First-principles data

monoclinic HfO2(001) after fluorination, with 7.6 F atoms/nm² in bridge sites, surface Hf atom (bonded to 4 O and 2 F, and to N of the adsorbate; 0.9 Å below the adsorbate-free surface's top heavy atom; one of 2 alike) beside intact adsorbed HfCp(NMe2)3, coverage 0.95 per nm² / r²SCAN on r²SCAN+rVV10 geometries (remark: one of several forms of this termination; the surface is metastable, as it has a lower form) / net Bader charge of the hafnium atom in the ground state: 2.65 e / atoms-in-molecules (AIM) charge on Hf with the core vacancy present and its charge counted: 2.78 e / max–min spread in initial-state Hf 4f7/2 chemical shifts among like atoms: 0.16 eV